{"compound": "Co3NiCu6", "space_group": "C2", "method": "r2SCAN", "density of states within about 0.4 eV of the Fermi level [states/eV per atom]": 0.634, "spin polarisation near the Fermi level [%]": -54.86, "largest spin moment on one atom [μB]": 1.950, "energy of mixing from Co2Cu3 and Ni2Cu3 in the Immm structure [meV/atom]": -4.965}
{"compound": "ordered Hf0.75Zr0.25RhCuZn", "space_group": "I222", "method": "r2SCAN", "formation energy [eV per atom]": -0.5}
{"compound": "Mg2GeO4", "space_group": "Fd-3m", "system": "carbon at the oxygen position (CO), 1 in 32", "method": "MACE-MPA-0 (machine-learned potential)", "substitution energy [eV]": 7.9}
{"compound": "(010)-oriented CuIn3 surface", "space_group": "P21/m", "system": "3.9 Å film", "method": "PBEsol", "work function [eV]": 4.1}
{"compound": "BaPbRhGe2", "space_group": "Fmm2", "method": "PBEsol+DMFT", "theoretical band gap [eV]": 0.0}
{"compound": "V2CrB6", "space_group": "P6/mmm", "method": "PBEsol+DMFT", "largest lasting moment of a d shell in the paramagnet [μB]": 0.821, "largest instantaneous moment of a d shell [μB]": 2.055}
{"compound": "Y2ScIn3Se6", "space_group": "C2/m", "system": "(010) surface, 12.0 Å film", "method": "HSE06", "theoretical smallest direct gap [eV]": 1.701}
{"compound": "Mg2STe", "space_group": "R3m", "system": "(11-20) surface, 8.5 Å film", "method": "r2SCAN+D4+SOC", "remark": "doubtful: it includes the strain energy of another functional's geometry", "surface energy [J/m²]": 0.4}